1. digallium pentatelluride (space group I4/m), no spin: r2SCAN modulus of elasticity in shear 18 GPa, modulus of elasticity 40 GPa
2. uranyl metaborate (space group C2/c): r2SCAN+rVV10 modulus of elasticity in shear 36 GPa, modulus of elasticity 89 GPa
3. thallous oxide (space group R-3m): r2SCAN+rVV10 modulus of elasticity in shear 14 GPa, modulus of elasticity 35 GPa
4. CsTaO2F2 (space group P-62m): r2SCAN+rVV10 modulus of elasticity in shear 30 GPa, modulus of elasticity 75 GPa
5. GdIr2Pt3 (space group P6/mmm): r2SCAN modulus of elasticity in shear 87 GPa, modulus of elasticity 231 GPa
6. Zr6Co2Cu (space group I4/mcm), no spin: r2SCAN modulus of elasticity in shear 20.7 GPa, modulus of elasticity 58.8 GPa
7. BaReF6 (space group R-3m): r2SCAN modulus of elasticity in shear 25 GPa, modulus of elasticity 65 GPa
8. NiAs-type chromium monotelluride: r2SCAN modulus of elasticity in shear 20 GPa, modulus of elasticity 55 GPa
9. Ti4Mo2Al3 (space group P-31m): PBE modulus of elasticity in shear 52.6 GPa, modulus of elasticity 141 GPa
10. RbB2O3F (space group P321): r2SCAN modulus of elasticity in shear 28 GPa, modulus of elasticity 70 GPa
11. Fe2S3 (space group Cmc21): r2SCAN+rVV10 modulus of elasticity in shear 19 GPa, modulus of elasticity 46 GPa
12. lithium gallium oxide (space group Fd-3m): r2SCAN modulus of elasticity in shear 96 GPa, modulus of elasticity 238 GPa
13. Li7MgMoO6F3 (space group P312): r2SCAN modulus of elasticity in shear 64 GPa, modulus of elasticity 157 GPa
14. NbPS (space group Immm): r2SCAN modulus of elasticity in shear 84 GPa, modulus of elasticity 213 GPa
15. silver indium telluride (space group Pmc21): r2SCAN+rVV10 modulus of elasticity in shear 13 GPa, modulus of elasticity 36 GPa
16. Zr3Tl (space group Pm-3m): r2SCAN modulus of elasticity in shear 52 GPa, modulus of elasticity 133 GPa
17. Li3Rh5Ir4 (space group Imm2): PBE modulus of elasticity in shear 100 GPa, modulus of elasticity 260 GPa
18. NbCoC (space group Pnma): r2SCAN modulus of elasticity in shear 147.2 GPa, modulus of elasticity 382 GPa
19. KHgAs (space group P63/mmc): r2SCAN+rVV10 modulus of elasticity in shear 19.9 GPa, modulus of elasticity 49.3 GPa
20. MoRePt2 (space group Pmm2): r2SCAN modulus of elasticity in shear 147.3 GPa, modulus of elasticity 384 GPa
21. yttrium diselenide (space group P21/c): r2SCAN modulus of elasticity in shear 42 GPa, modulus of elasticity 106 GPa
22. ScIn5 (space group Fmmm): r2SCAN modulus of elasticity in shear 20 GPa, modulus of elasticity 54 GPa
23. CaReB4 (space group Cmmm): PBE modulus of elasticity in shear 178 GPa, modulus of elasticity 413 GPa
24. Sc3Ni7Si5 (space group Fmm2): r2SCAN modulus of elasticity in shear 57.7 GPa, modulus of elasticity 154 GPa
25. K2Ti5O8N2 (space group C2/m): r2SCAN+rVV10 modulus of elasticity in shear 52 GPa, modulus of elasticity 131 GPa
26. Mg2Pd (space group Fm-3m): PBE modulus of elasticity in shear 20 GPa, modulus of elasticity 53 GPa
27. NiTi2Te4 (space group C2/m): PBE modulus of elasticity in shear 34 GPa, modulus of elasticity 87 GPa
28. Cu2HfGa (space group Fm-3m): r2SCAN modulus of elasticity in shear 44 GPa, modulus of elasticity 121 GPa
29. orthorhombic lithium manganese(III) oxide: r2SCAN modulus of elasticity in shear 75 GPa, modulus of elasticity 186 GPa
30. Ti5Al3 (space group I4/mmm): r2SCAN modulus of elasticity in shear 61 GPa, modulus of elasticity 156 GPa
31. hexagonal lanthanum oxysulfide, no spin: r2SCAN modulus of elasticity in shear 52.7 GPa, modulus of elasticity 135 GPa
32. KLi2EuTe4 (space group I4mm): r2SCAN+rVV10 modulus of elasticity in shear 18 GPa, modulus of elasticity 45 GPa